DFT results

non-polar orthorhombic (Pbcn) HfO2 with Sc on 12.5% of the cation sites and W on 6.25% of the cation sites, stress-free, one quasi-random Hf26Sc4W2O64 cell | r²SCAN+rVV10 (remark: not checked against measurements) | calculated band gap Eg (counting any defect levels) 3.23 eV
monoclinic P21/c ZrO2 co-doped with Ge (6.25%) and Ti (6.25%) on the cation sublattice, cell and ions relaxed to zero stress, single Zr28Ge2Ti2O64 SQS cell | HSE06 on r²SCAN+rVV10 geometries (remark: not checked against measurements) | calculated band gap Eg (counting any defect levels) 4.70 eV